Formula, Symmetry, System, Method, E_vac − E_CBM [eV]
(11-20) GaB3N3P surface, "P3m1, trigonal", 5.8 Å film, HSE06, 3.43